[vdW-DF3-opt2] rhombohedral Ga4TeSeS2 [R3m, rhombohedral]: volume = 24.5 Å³ per atom
[HSE06] orthorhombic CuGe2Bi3 [Imm2, orthorhombic]: volume = 30.9 Å³ per atom